Within OFR2, Ta4AlC3 MAX phase is found to have a rigidity modulus μ of the isotropic aggregate of 151 GPa, a polycrystalline Young's modulus E of 378 GPa, an effective isotropic Poisson ratio of 0.248, a c11 of 470 GPa, a c12 of 141 GPa and a c13 of 150 GPa. In the lab, it shows a shear modulus of 132 GPa (β, 413 MAX phase), a Young's modulus of 324 GPa (β, 413 MAX phase) and a Poisson's ratio of 0.23 (β).

inverse spinel NiFe2O4 in #74 was studied in HSEsol, where its rigidity modulus μ of the isotropic aggregate equals 80.1 GPa, its polycrystalline Young's modulus E equals 214 GPa and its effective isotropic Poisson ratio equals 0.334. Experiment gives NiFe2O4 (Fd-3m) a shear modulus of 73.4 GPa (polycrystal, 298 K), a Young's modulus of 180 GPa and a Poisson's ratio of 0.327 (polycrystal, 298 K).

PbHfO3 in Pbam was studied in HSEsol, where its rigidity modulus μ of the isotropic aggregate equals 81.5 GPa, its polycrystalline Young's modulus E equals 205 GPa, its effective isotropic Poisson ratio equals 0.259, its c11 equals 208 GPa, its c12 equals 96.1 GPa and its c13 equals 66.1 GPa.

Within rVV10, zinc-blende AlP in F-43m is found to have a rigidity modulus μ of the isotropic aggregate of 48.1 GPa, a polycrystalline Young's modulus E of 121 GPa, an effective isotropic Poisson ratio of 0.253, a c11 of 125 GPa, a c12 of 59.6 GPa and a c13 of 59.6 GPa.